Simulation summary

At the hybrid DFT (HSE06) level, NiSbAs (space group P21/c, monoclinic) shows a theoretical band-gap energy of 0.00 eV.
According to HSE12s, Hf5Si (space group R32) has a theoretical band-gap energy of 0.00 eV.
According to HLE17, Pb3SnSTe3 (space group R3m, rhombohedral) has a theoretical band-gap energy of 1.06 eV.
According to DFT (r2SCAN), TiSn3Se8 (space group P2/m, monoclinic) (+2.4% uniaxial strain along [100]) has a theoretical band-gap energy of 0.00 eV.
According to hybrid DFT (HSE06), CdHf3N4 (space group Pm-3m) has a theoretical band-gap energy of 0.00 eV.
According to DFT (r2SCAN), TaRhAu2 (space group P4/mmm, tetragonal) has a theoretical band-gap energy of 0.00 eV.
At the SOGGA level, TaWAu8 (space group Cmmm) shows a theoretical band-gap energy of 0.00 eV.
At the DFT-PBEsol level, Ti2Ni (space group I4/mmm, tetragonal) (+1.2% biaxial strain in the (001) plane) shows a theoretical band-gap energy of 0.00 eV.
According to PBE0+SOC, Ba2AgAuO4 (space group C2/m, monoclinic) (+3.38% shear strain between [100] and [001]) has a theoretical band-gap energy of 2.81 eV.
According to hybrid DFT (HSE06), SrRuRhAs2 (space group I-4m2) has a theoretical band-gap energy of 0.00 eV.
At the HISS level, L12 ZrAl3 (at 6 GPa) shows a theoretical band-gap energy of 0.00 eV. In the lab, ZrAl3 (tetragonal, I4/mmm) at ambient pressure shows a band gap of 0 eV (a metal, no gap).
According to hybrid DFT (HSE06), Ta2Nb2GeSi (space group P4mm, tetragonal) has a theoretical band-gap energy of 0.00 eV.